DFT results

LAK + Landauer transport run on C on an interstitial site of the asymmetric 48.9° Σ51 grain boundary (1 -4 0)/(-10 -2 7) in bcc Mo, site ranked 77 of 123 from the most stable by a learned potential, 0.81 solute atoms per nm² (remark: the same calculation in r2SCAN missed its lab check on pure metals' clean boundaries) finished: impurity-induced excess boundary resistance (resistance × area) = 0.057 fΩ m², ASR (area-specific resistance) = 1.12 fΩ m², average probability that an electron coming from the (1 -4 0) grain is reflected = 57.7 %, average probability that an electron coming from the (-10 -2 7) grain is reflected = 55.7 %, Landauer G/A = 0.5052 ×10¹⁵ S/m²
LAK + Landauer transport run on Ti at the Σ9 (221)[1-10] symmetric tilt grain boundary in fcc Cu, substituting for Cu, 2.61 solute atoms per nm² (remark: the same calculation in r2SCAN missed its lab check on pure metals' clean boundaries; may not be converged) finished: impurity-induced excess boundary resistance (resistance × area) = 0.331 fΩ m², ASR (area-specific resistance) = 0.585 fΩ m², mean electron reflection probability = 40.0 %, Landauer G/A = 0.6830 ×10¹⁵ S/m²
PBEsol + Landauer transport run on Ru substituting for Al at the Σ7 (321)[-111] symmetric tilt grain boundary in CsCl-type RuAl, 3.0 solute atoms per nm² (remark: the same calculation in r2SCAN missed its lab check on pure metals' clean boundaries; may not be converged) finished: impurity-induced excess boundary resistance (resistance × area) = 0.21 fΩ m², ASR (area-specific resistance) = 1.28 fΩ m², mean electron reflection probability = 63.7 %, Landauer G/A = 0.4966 ×10¹⁵ S/m²
r2SCAN + Landauer transport run on Cu at the Σ11 [1-10] symmetric tilt grain boundary with (113) boundary plane in fcc Rh, substituting for Rh, 1.19 solute atoms per nm² (remark: this method missed its lab check on pure metals' clean boundaries; may not be converged) finished: impurity-induced excess boundary resistance (resistance × area) = 0.037 fΩ m², ASR (area-specific resistance) = 0.231 fΩ m², mean electron reflection probability = 35.3 %, Landauer G/A = 1.528 ×10¹⁵ S/m²